Calculated properties

We ran r²SCAN on HSE06 geometries on a complex of a strontium atom occupying a hafnium lattice site and a tantalum atom occupying a hafnium lattice site in ordered Hf0.5Zr0.5O2 (space group Pc, no. 7) (polar orthorhombic phase, Hf and Zr in alternate (001) planes, charge -2, spin 1/2, about C1 symmetry, nucleus: Ta with 7 O at 2.02 to 2.33 Å, part of the defect and with the most spin) (remark: transition-metal guests' couplings missed their lab check; the orbital term is left out, and may be large; the isotropic part lacks core polarization; in a test radical the isotropic part was over 25% off the all-electron value) and found that its tantalum-181 axial hyperfine constant (A∥ − a)/2 is -60.7 MHz.